monoclinic hafnium oxide [P2_1/c], Hf(i) center, net spin 0 μB at charge +2 and 1 μB at charge +1 / r²SCAN (remark: a lower electronic state was found; such barriers missed their lab check, and real ones can be far lower) / Marcus barrier for conduction-band electron capture by the +2 charge state 0.04 eV
wurtzite gallium nitride [P6_3mc], Ir(i) center, net spin 0 μB at charge +3 and 1 μB at charge +2, in a metastable form at charge +2 / HISS (remark: one charge is never the lowest (negative U); the carrier changes its orbital on the way; such barriers missed their lab check, and real ones can be far lower) / Marcus barrier for conduction-band electron capture by the +3 charge state 0.17 eV / classical activation energy for hole capture at charge +2, from the CC diagram 0.16 eV / hole capture barrier from Marcus theory (initial charge state +2) 0.16 eV